1. wet chemical oxidation of the Ga-As bond in GaAs (cluster model Ga(OH)2(H2O)-AsH2) by aqueous Cl2, 3 further explicit waters, etchant at 1 mol/L: LC-ωPBE-D3(BJ)/SMD//B3LYP-D4 (remark: this method missed its lab check; includes the metal's uptake of water; the metal may hold too few waters) free energy of the pre-reaction complex with respect to the isolated reactants at 25 °C 9.4 kJ mol⁻¹, Gibbs energy ΔG of the post-reactive complex relative to the reactants at infinite separation (25 °C) -312.1 kJ mol⁻¹
2. Si–Ge bond scission in aqueous Si(GeH3)(OH)2-GeH3, a molecular model of SiGe, by H2O with the aid of NH3, plus 3 explicit H2O, etchant conc. 1 M, proceeding associatively: ωB97M-V/SMD//B3LYP-D4 (remark: this method missed its lab check) free energy of the pre-reaction complex with respect to the isolated reactants at 25 °C 13.7 kJ mol⁻¹, Gibbs free energy of the first intermediate (adduct) relative to the separated reactants at 25 °C 57.1 kJ mol⁻¹, Gibbs free energy of the second intermediate (bond cleaved, new group on the central atom) relative to the separated reactants at 25 °C -3.1 kJ mol⁻¹, ΔG(TS3, H transfer) vs. separated reactants at 25 °C 14.6 kJ mol⁻¹, Gibbs energy ΔG of the post-reactive complex relative to the reactants at infinite separation (25 °C) -79.2 kJ mol⁻¹